We ran r2SCAN+rVV10 on Nb2SnTe6 in C2/m and found that its mean interatomic distance between niobium and its 6 nearest neighbouring atoms is 2.815 Å.

When the (100) surface of InGa2As2Sb in Imm2 (4.2 Å film) is calculated with r²SCAN, the calculated energy gap is 1.5 eV.

When the (111) surface plane of EuPd$_{3}$ in Pm-3m (t$_{film}$ = 4.7 Å) is calculated with HSEsol, the vacuum work function is 3.7 eV.

We ran rMS-RPBEl on V substituting for Ga in D019 Mn3Ga in P63/mmc (1 in 6) (remark: not the ground state; doubtful) and found that its DOS within ~0.4 eV of E$_{F}$ is 0.781 states/eV per atom, its degree of spin polarisation around E$_{F}$ is -48.55 %, its total spin moment m$_{s}$ of the cell is 60.85 μ_B and its maximum local spin moment is 3.551 μ_B.

We ran HSE on the (001) surface of NbWB in Cmcm (6.3 Å film) and found that its calculated energy gap is 0.0 eV.

When a H substitutional on O (H$_{\mathrm{O}}$) in KTaO$_{3}$ in Pm-3m (1 out of 24) is calculated with r²SCAN, the a-axis lattice constant is 3.992 Å, the mean distance between the dopant and its 2 nearest neighbours is 2.070 Å and the relative variation of the volume per atom is 0.138 %.

When ordered Y$_{2}$HfAs$_{1.5}$P$_{1.5}$ in Cm is calculated with GGA-PBEsol, the DOS within ~0.4 eV of E$_{F}$ is 0.271 states/eV per atom and the ΔE$_{mix}$ vs. P-3m1 Y$_{2}$HfP$_{3}$ and P-3m1 Y$_{2}$HfAs$_{3}$ is 7.806 meV/atom.

We ran r²SCAN on ordered Sr$_{0.75}$Ca$_{0.25}$Au$_{2}$Al in Imm2 and found that its density is 8.932 g/cm3, its mean nearest-neighbor separation is 2.795 Å, its a-axis lattice constant is 4.468 Å, its unit-cell edge length b is 21.31 Å, its lattice constant c is 7.758 Å and its mean interatomic distance between calcium and its 8 nearest neighbouring atoms is 3.235 Å.

We ran GGA-PBEsol on the (010) surface plane of Tl$_{2}$HfSe$_{3}$ in P2$_{1}$/m (t$_{film}$ = 5.9 Å) and found that its calculated energy gap is 1.3 eV.

We ran r²SCAN on Mg$_{3}$MoN$_{3}$ in Cmcm and found that its a-axis lattice constant is 8.382 Å, its unit-cell edge length b is 8.706 Å, its lattice constant c is 4.438 Å, its density is 4.325 g/cm3, its mean nearest-neighbor separation is 2.025 Å and its shortest interatomic contact is 1.942 Å.

We ran r2SCAN+D4 on the (11-20) surface plane of BaMgAu$_{2}$Al$_{2}$ in P-3m1 (t$_{film}$ = 9.0 Å) and found that its vacuum work function is 3.5 eV.

When Cu substituting for Mg in MgTiF6 in Fm-3m (1 in 8) is calculated with r²SCAN, the total spin moment m$_{s}$ of the cell is 1 μ_B and the maximum local spin moment is 0.834 μ_B.